Computed values

Q: What does PBEsol give for Cu2MgGeTe4 [I-4]?
A: The elastic constant C44 is 25.40 GPa, the Poisson's ratio (Hill average) is 0.334, the longitudinal speed of sound in a polycrystal is 3.730 km/s, the transverse speed of sound in a polycrystal is 1.864 km/s and the elastic Debye temperature is 205.3 K.

Q: What does PBEsol give for cubic PtCuAl₂ [Fm-3m]?
A: The elastic constant C44 is 97.73 GPa and the Poisson's ratio (Hill average) is 0.395.

Task: estimate the PET-MAD-S 1.6 (machine-learned potential) result for trigonal Mo₂IrAl₉ [P312].
Answer: elastic constant C44 96.03 GPa, Poisson's ratio (Hill average) 0.237, longitudinal speed of sound in a polycrystal 6.386 km/s, transverse speed of sound in a polycrystal 3.751 km/s and elastic Debye temperature 502.7 K

Q: What does PET-OMAD-S+D3(BJ) (machine-learned potential) give for trigonal Hf₂SnS₂Se₄ [P3m1]?
A: The elastic constant C44 is 18.61 GPa and the Poisson's ratio (Hill average) is 0.229.

Task: estimate the PET-OMat-S (machine-learned potential) result for Cu4SnAs10 [R3m].
Answer: elastic constant C44 20.55 GPa, Poisson's ratio (Hill average) 0.141, longitudinal speed of sound in a polycrystal 3.297 km/s, transverse speed of sound in a polycrystal 2.131 km/s and elastic Debye temperature 244.1 K

Q: What does MACE-MPA-0 (machine-learned potential) give for Hf2V3Co [R-3m]?
A: The elastic constant C44 is 49.57 GPa, the Poisson's ratio (Hill average) is 0.355, the longitudinal speed of sound in a polycrystal is 4.667 km/s, the transverse speed of sound in a polycrystal is 2.211 km/s and the elastic Debye temperature is 296.4 K.

Q: What does PBEsol give for ZnSc₂O₄ spinel?
A: The elastic constant C44 is 91.10 GPa, the Poisson's ratio (Hill average) is 0.295, the longitudinal speed of sound in a polycrystal is 7.723 km/s, the transverse speed of sound in a polycrystal is 4.166 km/s and the elastic Debye temperature is 609.3 K.

Task: estimate the MACE-MPA-0 (machine-learned potential) result for trigonal BaMgBiH [P3m1].
Answer: elastic constant C44 23.71 GPa, Poisson's ratio (Hill average) 0.230, longitudinal speed of sound in a polycrystal 3.098 km/s, transverse speed of sound in a polycrystal 1.834 km/s and elastic Debye temperature 200.6 K

Task: estimate the PET-OMat-S (machine-learned potential) result for Co2Ir [P-6m2] (remark: not the ground state).
Answer: elastic constant C44 91.80 GPa, Poisson's ratio (Hill average) 0.258, longitudinal speed of sound in a polycrystal 5.000 km/s, transverse speed of sound in a polycrystal 2.854 km/s and elastic Debye temperature 408.2 K

Q: What does MACE-MPA-0 (machine-learned potential) give for Ti2NAs [R3m]?
A: The elastic constant C44 is 132.9 GPa, the Poisson's ratio (Hill average) is 0.300, the longitudinal speed of sound in a polycrystal is 7.370 km/s, the transverse speed of sound in a polycrystal is 3.938 km/s and the elastic Debye temperature is 559.9 K.

Q: What does PBEsol give for SrZn2Y [Fm-3m]?
A: The elastic constant C44 is 32.69 GPa, the Drude plasma energy (mean over directions) is 4.280 eV, the resistivity times mean free path, ρλ (mean over directions) is 14.48 10⁻¹⁶ Ω m², the Poisson's ratio (Hill average) is 0.252, the longitudinal speed of sound in a polycrystal is 3.956 km/s and the transverse speed of sound in a polycrystal is 2.278 km/s.

Task: estimate the PBEsol result for cubic NbRhGe [F-43m].
Answer: elastic constant C44 92.05 GPa, Poisson's ratio (Hill average) 0.328, longitudinal speed of sound in a polycrystal 5.812 km/s, transverse speed of sound in a polycrystal 2.940 km/s and elastic Debye temperature 380.3 K

Q: What does PBEsol give for Hg7S2Te5 [R3m]?
A: The elastic constant C44 is 11.77 GPa, the Poisson's ratio (Hill average) is 0.363, the longitudinal speed of sound in a polycrystal is 2.823 km/s, the transverse speed of sound in a polycrystal is 1.310 km/s and the elastic Debye temperature is 138.7 K.

Task: estimate the PET-OMAD-S (machine-learned potential) result for hexagonal CaYS₂ [P6₃/mmc].
Answer: elastic constant C44 48.30 GPa, Poisson's ratio (Hill average) 0.284, longitudinal speed of sound in a polycrystal 5.740 km/s, transverse speed of sound in a polycrystal 3.153 km/s and elastic Debye temperature 378.2 K

Task: estimate the PET-OMAD-S (machine-learned potential) result for tetragonal Ga₄P₂BiSb [P-4m2].
Answer: elastic constant C44 37.60 GPa, Poisson's ratio (Hill average) 0.281, longitudinal speed of sound in a polycrystal 4.148 km/s, transverse speed of sound in a polycrystal 2.289 km/s and elastic Debye temperature 261.0 K

Q: What does MACE-MPA-0 (machine-learned potential) give for hexagonal ZrTaSi [P-62m]?
A: The elastic constant C44 is 125.8 GPa, the Poisson's ratio (Hill average) is 0.257, the longitudinal speed of sound in a polycrystal is 5.838 km/s, the transverse speed of sound in a polycrystal is 3.338 km/s and the elastic Debye temperature is 422.6 K.

Task: estimate the PET-OMat-S (machine-learned potential) result for tetragonal Co₃TlAl₂ [P4/mmm].
Answer: elastic constant C44 59.96 GPa, Poisson's ratio (Hill average) 0.306, longitudinal speed of sound in a polycrystal 4.972 km/s, transverse speed of sound in a polycrystal 2.630 km/s and elastic Debye temperature 369.9 K

Task: estimate the LDA result for PdGa2F6 [Fm-3m].
Answer: elastic constant C44 5.61 GPa, Poisson's ratio (Hill average) 0.413, longitudinal speed of sound in a polycrystal 3.092 km/s, transverse speed of sound in a polycrystal 1.188 km/s and elastic Debye temperature 169.0 K

Q: What does MACE-MPA-0 (machine-learned potential) give for TiPdAl [P63/mmc]?
A: The elastic constant C44 is 30.49 GPa, the Poisson's ratio (Hill average) is 0.339, the longitudinal speed of sound in a polycrystal is 5.409 km/s, the transverse speed of sound in a polycrystal is 2.671 km/s and the elastic Debye temperature is 358.9 K.

Task: estimate the PET-MAD-S 1.6+D3(BJ) (machine-learned potential) result for rhombohedral ordered In₀.₂Ga₀.₈N [R3m].
Answer: elastic constant C44 75.25 GPa, Poisson's ratio (Hill average) 0.281, Vickers hardness (empirical estimate) 13.85 GPa, longitudinal speed of sound in a polycrystal 6.875 km/s, transverse speed of sound in a polycrystal 3.792 km/s and elastic Debye temperature 548.4 K

Q: What does PET-MAD-S 1.6+D3(BJ) (machine-learned potential) give for rhombohedral CsRb₂InI₆ [R3]?
A: The elastic constant C44 is 5.56 GPa, the Poisson's ratio (Hill average) is 0.344, the longitudinal speed of sound in a polycrystal is 2.028 km/s, the transverse speed of sound in a polycrystal is 0.990 km/s and the elastic Debye temperature is 90.23 K.

Q: What does EAM (force field) give for tetragonal TiTa₂Mo₃ [P4/mmm]?
A: The elastic constant C44 is 99.53 GPa, the Poisson's ratio (Hill average) is 0.316, the longitudinal speed of sound in a polycrystal is 5.242 km/s, the transverse speed of sound in a polycrystal is 2.721 km/s and the elastic Debye temperature is 355.5 K.

Q: What does PBEsol give for cubic CsNa₂Sb [Fm-3m]?
A: The elastic constant C44 is 7.40 GPa, the Poisson's ratio (Hill average) is 0.283, the longitudinal speed of sound in a polycrystal is 2.872 km/s, the transverse speed of sound in a polycrystal is 1.580 km/s and the elastic Debye temperature is 165.4 K.

Task: estimate the PBEsol result for cubic TaIrGe [F-43m].
Answer: elastic constant C44 101.2 GPa, Poisson's ratio (Hill average) 0.334, longitudinal speed of sound in a polycrystal 4.821 km/s, transverse speed of sound in a polycrystal 2.410 km/s and elastic Debye temperature 309.2 K